Calculated properties

Formula & System & Method & Saddle-point distance R(Ga···As) of the bond formed in the reaction [angstrom] & Saddle-point distance R(Cl···As) of the bond formed in the reaction [angstrom] & Saddle-point distance R(Ga···Cl) of the bond broken in the reaction [angstrom] \\
\hline
bare AlAs(001)-c(4×4)β & reaction GaCl3(g) → GaCl2* + Cl* (dissociative adsorption) at the two atoms of one dimer (bare As and bare As), middle dimer of its block, 1.28 nm² cell & r2SCAN+rVV10 & 2.98 & 2.45 & 3.21 \\